Computed values

Crystal	Symmetry	Functional	Result
CdGeO3	C2/c, no. 15	AMSET without the carriers' screening of phonons (r2SCAN's bands fitted to HSE06's, with spin-orbit coupling)	AMSET electron drift mobility at T = 900 K 13 cm²/Vs; peak n-type thermoelectric power factor S²σ at 900 K from AMSET 2.5 μW/(cm K²); Seebeck coefficient calculated with AMSET at 900 K and an electron concentration of 10¹⁹ cm⁻³ -280 μV/K; peak n-type ZT at 900 K with an assumed lattice thermal conductivity 0.19; electron mobility μ_e at 900 K along the second-highest-mobility axis (AMSET) 13 cm²/Vs; polar optical phonon scattering rate of electrons in the pure crystal at 900 K 419.8 per ps
Cu2MgBr4	I-42m	AMSET without the carriers' screening of phonons (r2SCAN's bands fitted to HSE06's, with spin-orbit coupling)	AMSET electron drift mobility at T = 900 K 16 cm²/Vs; Seebeck coefficient calculated with AMSET at 900 K and an electron concentration of 10¹⁹ cm⁻³ -291 μV/K; electron mobility μ_e at 900 K along the second-highest-mobility axis (AMSET) 16 cm²/Vs; polar optical phonon scattering rate of electrons in the pure crystal at 900 K 317.1 per ps; relative contribution of polar optical phonons to electron scattering in the pure crystal at 900 K 94 %; electrical conductivity at an electron concentration of 10¹⁹ cm⁻³ and 900 K (AMSET) 23 S/cm
rock-salt RbBr	Fm-3m, no. 225	AMSET without the carriers' screening of phonons (r2SCAN's bands fitted to HSE06's, with spin-orbit coupling)	AMSET electron drift mobility at T = 900 K 4 cm²/Vs; peak n-type thermoelectric power factor S²σ at 900 K from AMSET 1.4 μW/(cm K²); Seebeck coefficient calculated with AMSET at 900 K and an electron concentration of 10¹⁹ cm⁻³ -327 μV/K; peak n-type ZT at 900 K with an assumed lattice thermal conductivity 0.11; electron mobility μ_e at 900 K along the second-highest-mobility axis (AMSET) 4 cm²/Vs; polar optical phonon scattering rate of electrons in the pure crystal at 900 K 989.6 per ps
ZnV2O6	Pbcn	AMSET without the carriers' screening of phonons (r2SCAN's bands fitted to HSE06's, with spin-orbit coupling)	AMSET electron drift mobility at T = 900 K 0.0 cm²/Vs; peak n-type thermoelectric power factor S²σ at 900 K from AMSET 1.2 μW/(cm K²); Seebeck coefficient calculated with AMSET at 900 K and an electron concentration of 10¹⁹ cm⁻³ -622 μV/K; peak n-type ZT at 900 K with an assumed lattice thermal conductivity 0.11; electron mobility μ_e at 900 K along the second-highest-mobility axis (AMSET) 0.0 cm²/Vs; polar optical phonon scattering rate of electrons in the pure crystal at 900 K 816.5 per ps
In7AlP8	F-43m, no. 216	AMSET without the carriers' screening of phonons (r2SCAN's bands fitted to HSE06's, with spin-orbit coupling)	AMSET electron drift mobility at T = 900 K 266 cm²/Vs; peak n-type thermoelectric power factor S²σ at 900 K from AMSET 11.4 μW/(cm K²); Seebeck coefficient calculated with AMSET at 900 K and an electron concentration of 10¹⁹ cm⁻³ -189 μV/K; peak n-type ZT at 900 K with an assumed lattice thermal conductivity 0.67; electron mobility μ_e at 900 K along the second-highest-mobility axis (AMSET) 266 cm²/Vs; polar optical phonon scattering rate of electrons in the pure crystal at 900 K 42.0 per ps
Y3AlS6	Cmc21, no. 36	AMSET without the carriers' screening of phonons (r2SCAN's bands fitted to HSE06's, with spin-orbit coupling)	AMSET electron drift mobility at T = 900 K 3 cm²/Vs; peak n-type thermoelectric power factor S²σ at 900 K from AMSET 4.7 μW/(cm K²); Seebeck coefficient calculated with AMSET at 900 K and an electron concentration of 10¹⁹ cm⁻³ -485 μV/K; peak n-type ZT at 900 K with an assumed lattice thermal conductivity 0.36; electron mobility μ_e at 900 K along the second-highest-mobility axis (AMSET) 1 cm²/Vs; polar optical phonon scattering rate of electrons in the pure crystal at 900 K 534.1 per ps
NaCl-type CaTe	-	AMSET without the carriers' screening of phonons (r2SCAN's bands fitted to HSE06's, with spin-orbit coupling)	AMSET electron drift mobility at T = 900 K 15 cm²/Vs; peak n-type thermoelectric power factor S²σ at 900 K from AMSET 15.6 μW/(cm K²); Seebeck coefficient calculated with AMSET at 900 K and an electron concentration of 10¹⁹ cm⁻³ -427 μV/K; peak n-type ZT at 900 K with an assumed lattice thermal conductivity 0.79; electron mobility μ_e at 900 K along the second-highest-mobility axis (AMSET) 15 cm²/Vs; polar optical phonon scattering rate of electrons in the pure crystal at 900 K 306.1 per ps
In2Ga4O9	P-3c1, no. 165	AMSET without the carriers' screening of phonons (r2SCAN's bands fitted to HSE06's, with spin-orbit coupling)	AMSET electron drift mobility at T = 900 K 25 cm²/Vs; peak n-type thermoelectric power factor S²σ at 900 K from AMSET 2.8 μW/(cm K²); Seebeck coefficient calculated with AMSET at 900 K and an electron concentration of 10¹⁹ cm⁻³ -238 μV/K; peak n-type ZT at 900 K with an assumed lattice thermal conductivity 0.20; electron mobility μ_e at 900 K along the second-highest-mobility axis (AMSET) 25 cm²/Vs; polar optical phonon scattering rate of electrons in the pure crystal at 900 K 274.4 per ps